Calculated properties

Within r2SCAN with HSE06 band edges, Si in an interstitial position (Si_i) in ferroelectric orthorhombic HfO2 (chemical potentials referenced to the elemental phases) (remark: a lower state may be missing; an unsure finite-size correction; not checked against measurements) is found to have a formation energy (EF = Eg/2) of 2.57 eV and an energetically most favorable charge state, Fermi level halfway between VBM and CBM of 4 e.
Within HSE, Mo in an interstitial position (Mo_i) in w-AlN (chemical potentials referenced to the elemental phases) (remark: a lower state may be missing; a hybrid suits this metal reservoir poorly; not checked against measurements) is found to have a formation energy (EF = Eg/2) of 8.65 eV, an energetically most favorable charge state, Fermi level halfway between VBM and CBM of 1 e, a ΔEf(q = +3) with the Fermi energy at the VBM of 1.42 eV, a ΔEf(q = +2) with the Fermi energy at the VBM of 3.15 eV, a ΔEf(q = +1) with the Fermi energy at the VBM of 5.85 eV and a ΔEf(q = 0) with the Fermi energy at the VBM of 9.50 eV.